Simulation summary

ordered Eu5Mg0.5Cd0.5 (I4/mmm, no. 139)
functional: DFT-PBEsol
total magnetic moment per atom: 6.26 μ_B/atom

intermetallic CrPdFe2Ni2 (Imm2, no. 44)
functional: DFT-r2SCAN
remark: not the ground state; doubtful: two programs disagree under PBEsol
total magnetic moment per atom: 1.89 μ_B/atom